Calculated properties

Q: What does r2SCAN+rVV10 give for a bilayer of α-In2Se3-type In2S3 (fourfold side down) on α-In2Se3-type In2S3 (fourfold side up) midway between AcBbA BcCaB and AcBbA CaAbC stacking (at +4% biaxial strain, sites lettered from the bottom, anions in capitals) (remark: not checked against measurements)?
A: The energy relative to AcBbA BcCaB stacking is 28.97 meV per unit cell and the interlayer spacing between the facing atomic planes is 3.109 Å.